Calculated properties

(H5O2)2(SO4) (P-42_1c, No. 114) | HSE06 hybrid DFT | calculated smallest direct band-gap energy E_g,dir 7.55 eV | calculated E_g^SOC 7.52 eV